Simulation summary

Mg4ZnO5 in R-3m, F substitutional on O (F_O) (site 3 of 3), 1 out of 20
functional: PBE+D3
remark: doubtful
net spin moment of the cell: 0.116 μB
largest spin moment on one atom: 0.013 μB

In3Al5N8 in Pm, neutral missing N atom (v_N) (site 6 of 8), simulation box of 32 atoms
functional: DFT-PBE
remark: doubtful
net spin moment of the cell: 0.000 μB
largest spin moment on one atom: 0.000 μB